DFT results

Compound; Symmetry; Case; measured; Functional; Remark; Result
tetragonal PtCuAl4; #123; substitutional Cd impurity at the Cu site, substituted fraction x = 1/4; -; PBE; doubtful: it includes the strain energy of another functional's geometry; substitutional energy 1.06 eV
TiNbAlC; P-6m2; (11-20) surface, 6.2 Å film; -; PBE; -; surface energy per unit area 2.53 J m⁻²
monoclinic Ge4SSeTe2; #6; isolated sheet, 1-layer-thick film; -; LDA; doubtful; electron affinity 3.96 eV
Hf3Zr2N5; C2/m; neutral N vacancy (next to 2 Hf and 4 Zr), 30-atom cell, from the pure elements; -; PBEsol; -; energy of formation 3.53 eV
trigonal SnSi5C6; #156; neutral missing Si atom (site 3 of 5), vs. pure elements, 36 atoms/cell; -; PBE; -; energy of formation 7.20 eV
(11-20)-oriented rhombohedral GaAlO3 surface; #160; 6.2 Å thick film; -; TPSS; -; ionisation energy 6.80 eV
(0001)-oriented Te-I surface; -; 4.0 Å thick film; bulk Te (P3121): band gap 0.33 eV (0 K); HSE06; -; calculated bandgap 0.00 eV
trigonal ScGe2SbS5; #156; -; -; LDA; doubtful: it includes the strain energy of another functional's geometry; formation energy from the elements -0.80 eV atom⁻¹
Ir2Pd; I4/mmm; (100) surface, 4.1 Å film; -; PBE; -; "nearest-neighbor distance averaged over all atoms 2.583 Å; z_max − z_min of the slab's atomic positions 2.856 Å; shortest interatomic distance 2.448 Å"
monoclinic OsCoSb4; #10; -; -; LDA; -; "isotropic shear modulus μ (Hill approximation) 87.55 GPa; VRH Young's modulus 215.5 GPa"
cubic PrYAl4; #216; -; -; PBE; -; cell length a 7.947 Å
(001)-oriented cubic K3SbS4 surface; #217; 19.2 Å thick film; -; PBEsol; -; calculated lowest direct band-gap energy E_dir 2.093 eV